Computed values

non-crystalline Ga-Zn oxide of metal composition Ga:Zn = 2:1, Zn atom (neighbours O at 2.01, 2.02 and 2.26 Å; H at 1.66 Å; nearest metal Ga at 2.85 Å; 1.66 Å from the defect) at an O vacancy holding one H (charge 0; as H on metal; the missing O was bonded to 2 Ga and 2 Zn; nearest metals Zn at 1.9 Å, Ga at 2.0 Å, Zn at 2.4 Å, Ga at 2.4 Å and Zn at 3.4 Å) | HSE06 on r2SCAN geometries (remark: not checked against measurements; a learned potential made the glass; it may ionize in a larger cell; the isotropic part lacks core polarization; this form is never the stable one in HSE06) | A_iso(⁶⁷Zn) 34.8 MHz | principal ⁶⁷Zn hyperfine coupling constant of smallest magnitude 28.6 MHz | ⁶⁷Zn HFC tensor principal value of intermediate magnitude 30.2 MHz | principal ⁶⁷Zn HFCC (largest in magnitude) 45.5 MHz